DFT results

CaZn4Se4S (Imm2) was studied in a calculation of effective masses (r²SCAN on HSE06's structure, without spin-orbit coupling), where its smallest principal effective mass of holes equals 0.458 m₀ and its separation ΔE between the top valence band and the next lower band at the hole band edge equals 0.57 eV.

Within a calculation of effective masses (r²SCAN on HSE06's structure, without spin-orbit coupling), SrCaSn2O6 (R3) is found to have a smallest principal effective mass of holes of 3.28 m₀, a maximum eigenvalue of the hole effective-mass tensor of 5.86 m₀, a separation ΔE between the top valence band and the next lower band at the hole band edge of 0.22 eV, a minimum CB to CB+1 separation ΔE_min around the CBM of 3.39 eV and a minimum splitting between the top two valence bands near the VBM of 0.02 eV.

Within a calculation of effective masses (r²SCAN on HSE06's structure, without spin-orbit coupling), Ruddlesden-Popper barium orthostannate (I4/mmm) is found to have a smallest principal effective mass of holes of 1.66 m₀, a maximum eigenvalue of the hole effective-mass tensor of 2.61 m₀, a separation ΔE between the top valence band and the next lower band at the hole band edge of 0.72 eV, a smallest r2SCAN-calculated vertical energy difference between the electron band and the next band near the CB edge of 1.06 eV and a minimum splitting between the top two valence bands near the VBM of 0.15 eV.

Within a calculation of effective masses (r²SCAN on HSE06's structure, without spin-orbit coupling), octalithium stannate (R-3) is found to have a smallest principal effective mass of holes of 2.43 m₀, a maximum eigenvalue of the hole effective-mass tensor of 6.10 m₀, a separation ΔE between the top valence band and the next lower band at the hole band edge of 0.23 eV, a minimum CB to CB+1 separation ΔE_min around the CBM of 3.43 eV and a minimum splitting between the top two valence bands near the VBM of 0.00 eV.

Pb2InSbO6 (R3) was studied in a calculation of effective masses (r²SCAN on HSE06's structure, without spin-orbit coupling), where its smallest principal effective mass of holes equals 1.56 m₀, its maximum eigenvalue of the hole effective-mass tensor equals 2.97 m₀, its separation ΔE between the top valence band and the next lower band at the hole band edge equals 0.23 eV, its minimum CB to CB+1 separation ΔE_min around the CBM equals 3.99 eV and its minimum splitting between the top two valence bands near the VBM equals 0.06 eV.

Cd2ScSbO6 (R3) was studied in a calculation of effective masses (r²SCAN on HSE06's structure, without spin-orbit coupling), where its smallest principal effective mass of holes equals 2.38 m₀, its maximum eigenvalue of the hole effective-mass tensor equals 3.23 m₀, its separation ΔE between the top valence band and the next lower band at the hole band edge equals 0.00 eV, its minimum CB to CB+1 separation ΔE_min around the CBM equals 2.52 eV and its minimum splitting between the top two valence bands near the VBM equals 0.00 eV.

Experimentally, GaAs (F-43m) has a hole mass of 0.5 m_e (averaged). Within a calculation of effective masses (r²SCAN on HSE06's structure, without spin-orbit coupling), gallium arsenide is found to have a smallest principal effective mass of holes of 0.36 m₀, a maximum eigenvalue of the hole effective-mass tensor of 0.36 m₀, a DOS effective mass md* for holes of 1.24 m₀, a separation ΔE between the top valence band and the next lower band at the hole band edge of 0.00 eV and a minimum splitting between the top two valence bands near the VBM of 0.00 eV.

Within a calculation of effective masses (r²SCAN on HSE06's structure, without spin-orbit coupling), monoclinic GaAlO3 (C2/m) is found to have a smallest principal effective mass of holes of 2.20 m₀, a maximum eigenvalue of the hole effective-mass tensor of 6.74 m₀, a separation ΔE between the top valence band and the next lower band at the hole band edge of 0.68 eV, a minimum CB to CB+1 separation ΔE_min around the CBM of 2.22 eV and a minimum splitting between the top two valence bands near the VBM of 0.32 eV.

In experiments on GaN (wurtzite, P63mc), the hole mass is 0.8 m_e. Within a calculation of effective masses (r²SCAN on HSE06's structure, without spin-orbit coupling), zinc-blende gallium nitride is found to have a smallest principal effective mass of holes of 0.92 m₀, a maximum eigenvalue of the hole effective-mass tensor of 0.92 m₀, a separation ΔE between the top valence band and the next lower band at the hole band edge of 0.00 eV, a minimum CB to CB+1 separation ΔE_min around the CBM of 5.00 eV and a minimum splitting between the top two valence bands near the VBM of 0.00 eV.

Mn3Sb2 (P42/nmc) was studied in r²SCAN, where its smallest principal effective mass of holes equals 0.82 m₀, its maximum eigenvalue of the hole effective-mass tensor equals 2.38 m₀, its DOS effective mass md* for holes equals 3.59 m₀, its separation ΔE between the top valence band and the next lower band at the hole band edge equals 0.26 eV, its minimum splitting between the top two valence bands near the VBM equals 0.00 eV and its splitting between the spin-up and spin-down valence band maxima equals 0.00 eV.

Sr3SnSeS3 (R3m) was studied in a calculation of effective masses (r²SCAN on HSE06's structure, without spin-orbit coupling), where its smallest principal effective mass of holes equals 0.22 m₀, its maximum eigenvalue of the hole effective-mass tensor equals 0.27 m₀, its separation ΔE between the top valence band and the next lower band at the hole band edge equals 2.55 eV, its minimum CB to CB+1 separation ΔE_min around the CBM equals 0.00 eV, its minimum splitting between the top two valence bands near the VBM equals 2.43 eV and its absolute CBM offset between spin channels equals 0.00 eV.

AgScTe2 (P3m1) was studied in a calculation of effective masses (r²SCAN on HSE06+D3's structure, without spin-orbit coupling), where its smallest principal effective mass of holes equals 0.22 m₀, its maximum eigenvalue of the hole effective-mass tensor equals 0.84 m₀, its separation ΔE between the top valence band and the next lower band at the hole band edge equals 0.00 eV, its minimum CB to CB+1 separation ΔE_min around the CBM equals 1.12 eV, its minimum splitting between the top two valence bands near the VBM equals 0.00 eV and its r2SCAN mean effective mass m* of the heavier carrier type equals 0.70 m₀.

Within a calculation of effective masses (r²SCAN on HSE06+D3's structure, without spin-orbit coupling), SbSI (Pnma) is found to have a smallest principal effective mass of holes of 0.52 m₀, a maximum eigenvalue of the hole effective-mass tensor of 1.30 m₀, a separation ΔE between the top valence band and the next lower band at the hole band edge of 0.30 eV, a minimum CB to CB+1 separation ΔE_min around the CBM of 0.00 eV, a minimum splitting between the top two valence bands near the VBM of 0.00 eV and a limited electron density-of-states effective mass (r2SCAN) of 1.20 m₀.

RaPoO3 (R3c) was studied in a calculation of effective masses (r²SCAN on HSE06's structure, without spin-orbit coupling), where its smallest principal effective mass of holes equals 0.64 m₀, its maximum eigenvalue of the hole effective-mass tensor equals 0.87 m₀, its separation ΔE between the top valence band and the next lower band at the hole band edge equals 1.39 eV, its minimum CB to CB+1 separation ΔE_min around the CBM equals 0.00 eV and its minimum splitting between the top two valence bands near the VBM equals 1.25 eV.

Within r²SCAN+D4, α-zirconium nitride iodide (Pmmn) is found to have a smallest principal effective mass of holes of 0.19 m₀, a maximum eigenvalue of the hole effective-mass tensor of 1.75 m₀, a separation ΔE between the top valence band and the next lower band at the hole band edge of 0.22 eV and an electron effective mass averaged in the layer plane of 0.31 m₀.

Within a calculation of effective masses (r²SCAN on HSE06's structure, without spin-orbit coupling), lead hafnate (P4/mbm) is found to have a smallest principal effective mass of holes of 0.62 m₀, a maximum eigenvalue of the hole effective-mass tensor of 1.44 m₀, a separation ΔE between the top valence band and the next lower band at the hole band edge of 0.63 eV, a minimum CB to CB+1 separation ΔE_min around the CBM of 0.00 eV and a minimum splitting between the top two valence bands near the VBM of 0.56 eV.

CaCdGe2O6 (R3) was studied in a calculation of effective masses (r²SCAN on HSE06's structure, without spin-orbit coupling), where its smallest principal effective mass of holes equals 1.72 m₀, its maximum eigenvalue of the hole effective-mass tensor equals 7.04 m₀, its separation ΔE between the top valence band and the next lower band at the hole band edge equals 0.28 eV, its smallest r2SCAN-calculated vertical energy difference between the electron band and the next band near the CB edge equals 3.87 eV and its minimum splitting between the top two valence bands near the VBM equals 0.04 eV.

Within a calculation of effective masses (r²SCAN on HSE06's structure, without spin-orbit coupling), MgSbAsO6 (P312) is found to have a smallest principal effective mass of holes of 1.92 m₀, a maximum eigenvalue of the hole effective-mass tensor of 16.64 m₀, a separation ΔE between the top valence band and the next lower band at the hole band edge of 0.49 eV, a minimum CB to CB+1 separation ΔE_min around the CBM of 2.75 eV and a minimum splitting between the top two valence bands near the VBM of 0.07 eV.

Na2Ca3AuSb3 (Amm2) was studied in a calculation of effective masses (r²SCAN on HSE06's structure, without spin-orbit coupling), where its smallest principal effective mass of holes equals 0.19 m₀, its maximum eigenvalue of the hole effective-mass tensor equals 1.00 m₀, its separation ΔE between the top valence band and the next lower band at the hole band edge equals 0.85 eV, its minimum CB to CB+1 separation ΔE_min around the CBM equals 1.00 eV, its minimum splitting between the top two valence bands near the VBM equals 0.23 eV and its r2SCAN mean effective mass m* of the heavier carrier type equals 0.37 m₀.

strontium tellurite (R3m) was studied in a calculation of effective masses (r²SCAN on HSE06's structure, without spin-orbit coupling), where its smallest principal effective mass of holes equals 0.31 m₀, its maximum eigenvalue of the hole effective-mass tensor equals 0.33 m₀, its separation ΔE between the top valence band and the next lower band at the hole band edge equals 2.46 eV, its minimum CB to CB+1 separation ΔE_min around the CBM equals 0.00 eV and its minimum splitting between the top two valence bands near the VBM equals 2.37 eV.

ZnAl2O4 spinel (Fd-3m) was studied in a calculation of effective masses (r²SCAN on HSE06's structure, without spin-orbit coupling), where its smallest principal effective mass of holes equals 1.84 m₀, its maximum eigenvalue of the hole effective-mass tensor equals 1.84 m₀, its separation ΔE between the top valence band and the next lower band at the hole band edge equals 0.00 eV, its minimum CB to CB+1 separation ΔE_min around the CBM equals 3.28 eV, its minimum splitting between the top two valence bands near the VBM equals 0.00 eV and its absolute CBM offset between spin channels equals 0.00 eV.

Within a calculation of effective masses (r²SCAN on HSE06's structure, without spin-orbit coupling), PN (Pnma) is found to have a smallest principal effective mass of holes of 0.39 m₀, a maximum eigenvalue of the hole effective-mass tensor of 4.03 m₀, a separation ΔE between the top valence band and the next lower band at the hole band edge of 0.71 eV, a minimum CB to CB+1 separation ΔE_min around the CBM of 0.06 eV and a minimum splitting between the top two valence bands near the VBM of 0.39 eV.

stannite copper cadmium germanium selenide was studied in a calculation of effective masses (r²SCAN on HSE06's structure, without spin-orbit coupling), where its smallest principal effective mass of holes equals 0.69 m₀, its maximum eigenvalue of the hole effective-mass tensor equals 0.77 m₀, its separation ΔE between the top valence band and the next lower band at the hole band edge equals 0.00 eV, its minimum CB to CB+1 separation ΔE_min around the CBM equals 1.78 eV, its minimum splitting between the top two valence bands near the VBM equals 0.00 eV and its absolute CBM offset between spin channels equals 0.00 eV.

Within a calculation of effective masses (r²SCAN on HSE06's structure, without spin-orbit coupling), Mg3N2 (P-3m1) is found to have a smallest principal effective mass of holes of 0.30 m₀, a maximum eigenvalue of the hole effective-mass tensor of 4.41 m₀, a separation ΔE between the top valence band and the next lower band at the hole band edge of 0.33 eV, a minimum CB to CB+1 separation ΔE_min around the CBM of 3.29 eV and a minimum splitting between the top two valence bands near the VBM of 0.24 eV.

potassium tellurite (P-3) was studied in r²SCAN+rVV10, where its smallest principal effective mass of holes equals 1.54 m₀, its maximum eigenvalue of the hole effective-mass tensor equals 5.04 m₀, its DOS effective mass md* for holes equals 2.93 m₀, its separation ΔE between the top valence band and the next lower band at the hole band edge equals 0.45 eV, its minimum splitting between the top two valence bands near the VBM equals 0.29 eV and its splitting between the spin-up and spin-down valence band maxima equals 0.00 eV.

magnesium nickel hydride (P41212) was studied in r²SCAN, where its smallest principal effective mass of holes equals 0.46 m₀, its maximum eigenvalue of the hole effective-mass tensor equals 2.47 m₀, its DOS effective mass md* for holes equals 1.78 m₀, its separation ΔE between the top valence band and the next lower band at the hole band edge equals 0.78 eV, its minimum splitting between the top two valence bands near the VBM equals 0.60 eV and its splitting between the spin-up and spin-down valence band maxima equals 0.00 eV.

MoTeBr (P-1) was studied in a calculation of effective masses (r²SCAN on HSE06+D3's structure, without spin-orbit coupling), where its smallest principal effective mass of holes equals 0.91 m₀, its maximum eigenvalue of the hole effective-mass tensor equals 5.40 m₀, its separation ΔE between the top valence band and the next lower band at the hole band edge equals 0.44 eV, its minimum CB to CB+1 separation ΔE_min around the CBM equals 0.16 eV and its minimum splitting between the top two valence bands near the VBM equals 0.17 eV.

Within a calculation of effective masses (r²SCAN on HSE06's structure, without spin-orbit coupling), Li4MgP2 (R3m) is found to have a smallest principal effective mass of holes of 0.52 m₀, a maximum eigenvalue of the hole effective-mass tensor of 1.84 m₀, a separation ΔE between the top valence band and the next lower band at the hole band edge of 0.00 eV, a minimum CB to CB+1 separation ΔE_min around the CBM of 1.71 eV and a minimum splitting between the top two valence bands near the VBM of 0.00 eV.

YZn3N3 (P63/mmc) was studied in a calculation of effective masses (r²SCAN on HSE06's structure, without spin-orbit coupling), where its smallest principal effective mass of holes equals 0.63 m₀, its maximum eigenvalue of the hole effective-mass tensor equals 3.83 m₀, its separation ΔE between the top valence band and the next lower band at the hole band edge equals 0.00 eV, its minimum CB to CB+1 separation ΔE_min around the CBM equals 0.98 eV, its minimum splitting between the top two valence bands near the VBM equals 0.00 eV and its r2SCAN mean effective mass m* of the heavier carrier type equals 0.87 m₀.

CsCuO (Cmcm) was studied in a calculation of effective masses (r²SCAN on HSE06's structure, without spin-orbit coupling), where its smallest principal effective mass of holes equals 0.36 m₀, its maximum eigenvalue of the hole effective-mass tensor equals 11.79 m₀, its separation ΔE between the top valence band and the next lower band at the hole band edge equals 0.13 eV, its minimum CB to CB+1 separation ΔE_min around the CBM equals 0.09 eV and its minimum splitting between the top two valence bands near the VBM equals 0.06 eV.

zircon-type YAsO4 (I41/amd) was studied in a calculation of effective masses (r²SCAN on HSE06's structure, without spin-orbit coupling), where its smallest principal effective mass of holes equals 2.61 m₀, its maximum eigenvalue of the hole effective-mass tensor equals 6.51 m₀, its separation ΔE between the top valence band and the next lower band at the hole band edge equals 0.36 eV, its minimum CB to CB+1 separation ΔE_min around the CBM equals 1.86 eV, its minimum splitting between the top two valence bands near the VBM equals 0.02 eV and its absolute CBM offset between spin channels equals 0.00 eV.

KAgSe (P4/nmm) was studied in a calculation of effective masses (r²SCAN on HSE06's structure, without spin-orbit coupling), where its smallest principal effective mass of holes equals 0.64 m₀, its maximum eigenvalue of the hole effective-mass tensor equals 44.02 m₀, its separation ΔE between the top valence band and the next lower band at the hole band edge equals 0.00 eV, its minimum CB to CB+1 separation ΔE_min around the CBM equals 2.05 eV, its minimum splitting between the top two valence bands near the VBM equals 0.00 eV and its r2SCAN mean effective mass m* of the heavier carrier type equals 0.95 m₀.